DFT results

Task: estimate the r2SCAN+rVV10 result for NaTeI4 (I-4m2, no. 119).
Answer: reflection dip wavelength λ_dip 420 nm and dip reflectance 34 %

Q: What does HSE06 give for Fe4OF6 (P-1)?
A: The maximum absolute local magnetic moment on Fe (atomic-sphere integration) is 3.50 Bohr magnetons.

Q: What does r2SCAN+rVV10 give for KBa3US6 (R-3c)?
A: The number of electrons in occupied 3p states per K atom is 6.0, the DOS-weighted average of E − E_VBM over occupied K 3p states is -13.07 eV, the number of electrons in occupied 5p states per Ba atom is 6.0, the DOS-weighted average of E − E_VBM over occupied Ba 5p states is -12.34 eV, the number of electrons in occupied 6d states per U atom is 2.8 and the number of electrons in occupied 5f states per U atom is 2.8.

Task: estimate the HSE06 result for C6H4BrClO (P21/c, no. 14).
Answer: computed direct band gap 4.47 eV and computed E_gap with SO coupling 4.47 eV